| Crystal | Symmetry | Case | experiment | Functional | Remark | Result |
|---|---|---|---|---|---|---|
| LaAcF6 | Pm-3 | - | - | r²SCAN | - | average volume per atom 13.0 Å^3/atom |
| rhombohedral Zr2SnB2 | R-3m | - | - | r²SCAN | - | ρ 7.04 g cm⁻³; energy above the convex hull of competing phases 79 meV/atom; cohesive energy 6.20 eV/atom; N(EF) 0.32 per eV per atom |
| hexagonal CaVB4 | P6/mmm | - | - | r²SCAN | - | electrical resistivity of a square nanowire 8 nm wide at 300 K (r2SCAN) 27.8 micro-ohm cm |
| hexagonal WCdAs2 | P-6m2 | - | - | r²SCAN | - | magnetic moment per atom 0.00 μ_B/atom |
| orthorhombic ThRe2SiC | Cmcm | - | - | r2SCAN, for the best-conducting or the mean polarisation | above a zero of ε1 at 1.67 eV that is too damped to count | lowest plasmon excitation energy (polarization-averaged or polarized along the best-conducting direction) 17.77 eV |
| tetragonal Y4SiSb2Br | I4/mmm | - | - | isotropic Eliashberg theory in PBEsol | - | superconducting transition temperature from isotropic Eliashberg theory 0.0 K |
| tetragonal CaB2S4 | I-4 | - | - | r2SCAN+rVV10 | - | average volume per atom 17.6 Å^3/atom |
| tetragonal SrBe2P2 | I4/mmm | - | - | r2SCAN+rVV10 | - | average volume per atom 16.7 Å^3/atom |
| orthorhombic NaAgTe | Pnma | - | - | r²SCAN | - | ρ 5.67 g cm⁻³; energy above the convex hull of competing phases -29 meV/atom; cohesive energy 2.73 eV/atom |
| rhombohedral SbCl3 | R-3 | - | SbCl3 (orthorhombic, Pnma): density = 3.14 g/cm³ (298 K) | r2SCAN+D4 | - | ρ 2.73 g cm⁻³ |
| tetragonal YBi2O4Cl | P4/mmm | gap: HSE06, wavelength: 589, thickness: 500 | - | PBE with spin-orbit coupling, by independent particles and with the shift to HSE06's gap, at long wavelengths | - | independent-particle refractive index with SOC in the long-wavelength limit 2.32; long-wavelength birefringence in the independent-particle approximation with spin-orbit coupling 0.131 |
| hexagonal CsIrS2 | P6_3/mmc | - | - | r²SCAN | - | formation energy per atom -0.81 eV/atom |
| orthorhombic CsScBrCl2 | Cmcm | - | - | r2SCAN+rVV10 | - | formation energy per atom -2.23 eV/atom |
| orthorhombic Pb(N3)Br | Pnma | - | - | r2SCAN, of the electrons alone, at long wavelengths | - | double refraction 0.361; refraction index 2.280 |
| hexagonal Sr5Mg13N12 | P-62m | ISPIN = 1 | - | r2SCAN+rVV10 | - | average volume per atom 13.8 Å^3/atom |
| cubic ordered HgTe0.75Se0.25 | P-43m | temperature: 300 | - | a constant relaxation time in r2SCAN with spin-orbit coupling | - | intrinsic (undoped) thermoelectric power at 300 K -44 μV K⁻¹ |